Calculated properties

| Crystal | System | Method | Nearest-neighbour distance dNN of Sr (neighbour: Si), charge +1 [Å] | Distance of the Sr atom from the lattice site, charge +1 [Å] |
|---|---|---|---|---|
| β-carborundum | Sr replacing C (SrC) | DD-RSH-CAM | 2.49 | 0.88 |